First-principles data

crystal & case & method & remark & result \\
\hline
clean beta-phase Si$_{3}$N$_{4}$(10-10) substrate after NH$_{2}$ adsorption & undissociated, 0.76 molecules/nm² & r2SCAN+rVV10 & a bond of the surface opens & shortest N-Si bond length between adsorbate and surface 1.69 Å; largest N-H bond length change, adsorbed minus free molecule -0.020 Å \\
SiH3(NMe2) adsorbed on bare Si(111), with adatoms and rest atoms (2×2) & undissociated, 0.65 molecules/nm² & r2SCAN+rVV10 & at best metastable, as a reacted form is lower in r2SCAN+rVV10 & shortest N-Si bond length between adsorbate and surface 1.97 Å; largest Si-N bond length change, adsorbed minus free molecule 0.105 Å; largest C-N bond length change, adsorbed minus free molecule 0.042 Å; largest Si-H bond length change, adsorbed minus free molecule -0.012 Å \\